Calculated properties

We ran GGA-PBEsol on tetragonal LaYAu₂Bi₄ (space group P4mm, tetragonal) (+1% uniaxial strain along [100]) and found that its lattice constant c is 9.602 Å, its density is 11.57 g/cm³, its mean distance to the nearest neighbour is 3.106 Å, its shortest distance from Bi to its first shell of neighbours is 2.943 Å, its longest distance from Bi to its first shell of neighbours is 3.874 Å and its mean transverse strain is -0.375 %. When tetragonal Sr₂CeWS₆ (space group P4/mmm, tetragonal) (on the lattice of Ba2CeWS6) is calculated with r2SCAN meta-GGA (remark: doubtful), the density of states within about 0.2 eV of the Fermi level is 0.505 states/eV per atom.